r2SCAN+rVV10 run on Ca₃S₄ in #10, ISPIN = 1 finished: volume = 22.5 Å³ per atom
r2SCAN+rVV10 run on In₂CrTe₆ in #1 finished: largest atomic moment = 3.09 μB, magnetisation = 0.00 T, lead of parallel spins over the best other order = -27 meV per magnetic atom
r2SCAN+rVV10 run on Ta₇BiP in #129 finished: energy of formation = -0.15 eV per atom
r2SCAN+U run on V6(PO4)4(OH)3F in P1 finished: net moment = 0.00 μB per atom
r2SCAN run on ScRuSn2 in Cmcm finished: volume = 20.2 Å³ per atom
r2SCAN+rVV10 run on IrWSe5 in P-1 (remark: the magnetic order is undecided) finished: net moment = 0.02 μB per atom
r2SCAN run on Mg₄CoNi (110) surface in #216 finished: surface energy = 1.14 J/m²
r2SCAN run on Li₅Fe₄Co₂As₆ in #35 finished: theoretical band gap = 0.00 eV
r2SCAN+U run on LaCuO3 in R-3c finished: largest altermagnetic splitting = 0.19 eV, mean altermagnetic splitting = 0.034 eV, lead of the best altermagnetic order over the best other = 130.0 meV per magnetic atom
r2SCAN+U run on Mg₂V₅O₈ in #131 finished: volume = 10.0 Å³ per atom
r2SCAN run on Sc₃VC₄ in #71 finished: volume = 11.7 Å³ per atom
r2SCAN+U run on Mg₃V₇Si₅O₂₀ (001) surface in #12 finished: surface energy = 1.92 J/m²
r2SCAN+U run on CaMgO2 in C2/c finished: energy of formation = -3.06 eV per atom
r2SCAN run on MnAl₂Sn in #2 finished: net moment = 0.00 μB per atom
r2SCAN run on YMnGa in #129 finished: volume = 20.8 Å³ per atom
r2SCAN run on CaSc₂Ni in #11 finished: volume = 24.9 Å³ per atom